Computed values

a mean-field microkinetic model on r2SCAN+rVV10//rev-vdW-DF2 (worse than guessing on published processes) run on Ru(0001) surface under thermal ALD of Ru with RuOF4, HI and H2 supplied in turn, doses: 10 Pa for 2 s then 100 Pa for 10 s then 100 Pa for 10 s, with 5 s purges (remark: this model missed its lab check; depends on steps whose barriers are unknown; no growth of Ru; that may be false, as this functional puts deposition too far uphill; a gap in growth may be false, as a full layer can jam in the model) finished: net Ru GPC at 300 °C = 0.035 atoms/nm²